Calculated properties

| compound | space group | functional | result |
|---|---|---|---|
| monoclinic Ba$_3$Au$_2$O$_6$ | C2/m | r2SCAN+rVV10 | K 80 GPa; shear modulus 29 GPa; Young's modulus 78 GPa |
| monoclinic Tl$_2$CuAu$_3$Se$_3$ | P2/c | r2SCAN+rVV10 | mean atomic volume 24 Å³ per atom |